Crystal & Space group & System & Theory & Density of states within about 0.4 eV of the Fermi level [states/eV per atom] & Spin polarisation near the Fermi level [%] & Largest spin moment on one atom [μB] \\
\hline
tetragonal MnCo & P4/mmm & in the IrMn lattice & DFT (r2SCAN) & 0.759 & -28.73 & 4.039 \\